First-principles data

crystal & symmetry & system & theory & result \\
\hline
hexagonal C2 Hf4 Sb1 Te1 & P-6m2, hexagonal & Si at the Sb position (Si$_{Sb}$), 1 in 4 & DFT-r2SCAN & length of lattice vector a 3.454 Å; unit cell dimension c 13.34 Å; average distance from the dopant site to its 6 nearest neighbors 2.912 Å; lattice volume change on a per-atom basis -1.266 % \\
4Hc-TaSe2 & P63mc & Si substituting for Se (site 2 of 4), 3.12% Si & r2SCAN+rVV10 & length of lattice vector a 3.473 Å; unit cell dimension c 25.64 Å; average distance from the dopant site to its 3 nearest neighbors 2.506 Å; lattice volume change on a per-atom basis 0.689 % \\